{"compound": "ZrO2(210) (polar orthorhombic hafnia type)/NiAl(110) interface", "method": "r²SCAN+rVV10", "remark": "this method failed a lab check: a work of adhesion's change between two substrates", "work of separation [J/m²]": 1.15, "work of adhesion (at most twice the metal's surface energy) [J/m²]": 1.15, "contact angle [degrees]": 115}
{"compound": "P-3m1 Ta2C(0001) on P2/c YTaO4(001)", "method": "r²SCAN+rVV10", "remark": "this method failed a lab check: work of separation", "work of separation [J/m²]": 2.35}
{"compound": "Ba4Sb2O(001) on a Cs2SnCl6(100) substrate", "method": "r²SCAN+rVV10", "work of separation [J/m²]": 0.201, "shortest distance across [Å]": 3.08, "interface dipole [eV]": 0.428}
{"compound": "Pm-3m TmAu(110) on P-31m Ta2N(10-10)", "method": "r²SCAN+rVV10", "work of separation [J/m²]": 3.01, "shortest distance across [Å]": 2.33, "contact potential [eV]": -0.649}
{"compound": "P4/nmm PrOBr(001) on F-43m GaAs(100)", "method": "r²SCAN+rVV10", "work of separation [J/m²]": 0.375, "shortest distance across [Å]": 3.04, "interface dipole [eV]": -0.372}
{"compound": "Te2SO7(010) on a TiO2(100) [P4_2/mnm] substrate", "method": "r²SCAN+rVV10", "work of separation [J/m²]": 0.317, "shortest distance across [Å]": 2.22, "interface dipole [eV]": -1.08}
{"compound": "hexagonal CdSe(10-10) on a LaVO4(010) substrate, fit 3", "method": "r²SCAN+rVV10", "work of separation [J/m²]": 0.450, "shortest distance across [Å]": 2.30, "interface dipole [eV]": 0.506}
{"compound": "R-3m AgScO2(11-20) on P63/mmc MoTe2(0001), fit 2", "method": "r²SCAN+rVV10", "work of separation [J/m²]": 0.460, "shortest distance across [Å]": 3.19, "interface dipole [eV]": -0.0903}